{"formula": "V2S3", "sg": "R-3c", "case": "(10-11) surface, 7.0 Å film", "xc": "PBEsol", "remark": "doubtful", "average nearest-neighbor distance [Å]": 2.203, "slab thickness d between the centres of the outermost atoms [Å]": 6.669, "shortest interatomic distance d_min [Å]": 2.163}
{"formula": "YCoGe2", "sg": "Cmcm", "case": "(100) surface, 10.2 Å film", "xc": "r2SCAN", "average nearest-neighbor distance [Å]": 2.459, "slab thickness d between the centres of the outermost atoms [Å]": 8.681, "shortest interatomic distance d_min [Å]": 2.237}
{"formula": "HfZrMoIr (110) surface", "sg": "F4̄3m, #216", "case": "slab thickness = 4.6 Å", "xc": "r2SCAN", "average nearest-neighbor distance [Å]": 2.682, "slab thickness d between the centres of the outermost atoms [Å]": 2.340, "shortest interatomic distance d_min [Å]": 2.651}
{"formula": "Ru₂GeSi (001) surface", "sg": "P2₁, #4", "case": "slab thickness = 14.3 Å", "xc": "r2SCAN", "average nearest-neighbor distance [Å]": 2.401, "slab thickness d between the centres of the outermost atoms [Å]": 13.45, "shortest interatomic distance d_min [Å]": 2.325}
{"formula": "MnOF₂ (010) surface", "sg": "P2₁/c, #14", "case": "slab thickness = 9.8 Å", "xc": "r2SCAN", "average nearest-neighbor distance [Å]": 1.780, "slab thickness d between the centres of the outermost atoms [Å]": 8.753, "shortest interatomic distance d_min [Å]": 1.277}
{"formula": "ZrSi₂O₆ (001) surface", "sg": "C2/c, #15", "case": "slab thickness = 10.2 Å", "xc": "HSE06", "average nearest-neighbor distance [Å]": 1.668, "slab thickness d between the centres of the outermost atoms [Å]": 9.640, "shortest interatomic distance d_min [Å]": 1.600}
{"formula": "Pd₂TeSe₆ (0001) surface", "sg": "P3̄1m, #162", "case": "slab thickness = 4.8 Å", "xc": "PBEsol", "average nearest-neighbor distance [Å]": 2.556, "slab thickness d between the centres of the outermost atoms [Å]": 2.714, "shortest interatomic distance d_min [Å]": 2.524}
{"formula": "LaAsP (110) surface", "sg": "P2₁/c, #14", "case": "slab thickness = 10.1 Å", "xc": "r2SCAN", "average nearest-neighbor distance [Å]": 2.497, "slab thickness d between the centres of the outermost atoms [Å]": 9.387, "shortest interatomic distance d_min [Å]": 2.246}
{"formula": "La₂CoAg (010) surface", "sg": "P2₁/m, #11", "case": "slab thickness = 8.9 Å", "xc": "r2SCAN", "average nearest-neighbor distance [Å]": 2.541, "slab thickness d between the centres of the outermost atoms [Å]": 7.193, "shortest interatomic distance d_min [Å]": 2.127}
{"formula": "MnFe₃PtPd", "case": "(110) film, about 8 Å thick, orientation given in the ordered crystal's axes, with chromium in place of the outermost manganese", "xc": "PBEsol", "remark": "doubtful", "average nearest-neighbor distance [Å]": 2.471, "thickness between the outermost atoms [Å]": 6.525, "nearest-neighbour separation between a substitutional atom and the host film [Å]": 2.422}
{"formula": "Ta₈V (100) surface", "sg": "I4/mmm, #139", "case": "slab thickness = 9.7 Å", "xc": "r2SCAN", "average nearest-neighbor distance [Å]": 2.724, "slab thickness d between the centres of the outermost atoms [Å]": 7.895, "shortest interatomic distance d_min [Å]": 2.634}
{"formula": "Nb₃Ru₄Cu (100) surface", "sg": "I4/mmm, #139", "case": "slab thickness = 4.4 Å", "xc": "r2SCAN", "average nearest-neighbor distance [Å]": 2.500, "slab thickness d between the centres of the outermost atoms [Å]": 2.285, "shortest interatomic distance d_min [Å]": 2.446}